Compound	System	Method	Remark	Atoms-in-molecules (AIM) Bader charge of Sn [e]	Overall QTAIM (Bader) charge of the ligands [e]	Displacement of the Sn atom away from the surface [Å]	Bond length from the Sn atom to its nearest bonded surface atom [Å]	Residual coordination number of the Sn atom to the surface
(001) surface of SnF$_4$	top Sn atom (originally bonded to 6 F) carrying 1 THF, 1.65 nm² surface cell	r²SCAN+rVV10	-	2.84	0.21	0.09	2.07	5
fluorinated rutile SnO$_2$ (110) facet with 9.3 × 10¹⁴ F atoms/cm²	top Sn atom (originally bonded to 5 O and 1 F) carrying 1 CO, 1.29 nm² surface cell	r²SCAN+rVV10	a state may be metastable; sensitive to the slab's thickness	2.63	0.06	0.14	2.05	5